BaCoGeO in P4/nmm, compare: mixture | RPBE against the same mixture relaxed again | energy above the competing-phase mixture (RPBE) 63 meV atom⁻¹
AsCo₂Sc in Fm3̄m, #225, compare: mixture | RPBE against the same mixture relaxed again | energy above the competing-phase mixture (RPBE) 317 meV atom⁻¹
Ag₁₅Al₇Ga₈LaLiSe₃₂ in P2, #3, compare: mixture | RPBE against the same mixture relaxed again | energy above the competing-phase mixture (RPBE) 17 meV atom⁻¹
Ni₂SbZr in P6₃/mmc, #194, compare: mixture | RPBE against the same mixture relaxed again | energy above the competing-phase mixture (RPBE) 23 meV atom⁻¹
BaGeNiO in P4/nmm, #129, compare: mixture | RPBE against the same mixture relaxed again | energy above the competing-phase mixture (RPBE) 57 meV atom⁻¹
Na2Si(PO4)2 in P-3, compare: mixture | RPBE against the same mixture | energy above the competing-phase mixture (RPBE) 81 meV atom⁻¹
La₂MgSi₂ in P4/mbm, #127, compare: mixture | RPBE against the same mixture relaxed again | energy above the competing-phase mixture (RPBE) -51 meV atom⁻¹
STa in P6̄m2, #187, compare: mixture | RPBE against the same mixture relaxed again | energy above the competing-phase mixture (RPBE) 271 meV atom⁻¹